First-principles data

At the DFT-PBEsol level, In3Ga2AsBi4 [Imm2] shows a bulk modulus K of 41 GPa. At the TM level, Hf4PtPd [P4/mmm] shows a DOS within ~0.2 eV of EF of 0.540 states/eV per atom. According to PET-OMat-S (machine-learned potential), Ca2RhAgN [P4/mmm] has a frequency of the lowest Γ-point optical mode (negative values denote imaginary frequencies) of 51.56 1/cm. According to DFT (LDA), half-Heusler LiCaP (remark: doubtful) has a harmonic mean of the directional hole effective masses of 2.292 mₑ. According to MACE-MPA-0+D3(BJ) (machine-learned potential), HfTi3N4Br4 [Pm] has a bulk modulus K of 54 GPa. At the DFT-PBEsol level, TiPt2Cu [I4/mmm] shows a DOS within ~0.2 eV of EF of 0.428 states/eV per atom, a mean Fermi speed of 5.023 10⁵ m/s, a G_VRH of 101.3 GPa, an E_Hill of 265.5 GPa, a second-order elastic constant C11 of 318.7 GPa and a second-order elastic constant C12 of 198.5 GPa. At the DFT-PBEsol level, NaRbBi2Se4 [C2] (remark: doubtful: two programs disagree under PBEsol) shows a harmonic mean of the directional hole effective masses of 2.157 mₑ. At the DFT-PBEsol level, CuPS [Pnma] shows a V/N of 16.9 Å^3/atom. According to hybrid DFT (HSE06), Fe3Si [Fm-3m] (-1.2% uniaxial strain along [110]) has a frequency of the lowest Γ-point optical mode (negative values denote imaginary frequencies) of 169.8 1/cm. According to DFT-PBEsol, CsHBrI [Pm] (remark: without LO-TO splitting) has a highest phonon wavenumber at q = 0 (without LO–TO splitting) of 935 1/cm. At the DFT (r2SCAN) level, Ca6SnO8 [Fm-3m] shows a crystal density of 3.748 g/cm³, a mean nearest-neighbour (NN) spacing of 2.251 Å, a unit-cell edge length a of 9.522 Å and a mean distance between the calcium site and the 6 closest atoms of 2.391 Å. At the DFT-PBEsol level, InSiP [R3m] shows an enthalpy of formation of -0.08 eV/atom. At the DFT (r2SCAN) level, KRbLaBiSe4 [P2/m] shows a calculated Eg of 2.12 eV. According to DFT-PBEsol, KNaPH [P3m1] has a frequency of the lowest Γ-point optical mode (negative values denote imaginary frequencies) of 79.81 1/cm, an average ε∞ of 5.008 and a polarization-averaged long-wavelength refractive index of 2.238. According to hybrid DFT (HSE06), FeNiPt8 [P2/m] (remark: doubtful) has an enthalpy of formation of -0.24 eV/atom. At the hybrid DFT (HSE06) level, SrMoAsO6 [P312] shows a DOS within ~0.2 eV of EF of 0.233 states/eV per atom.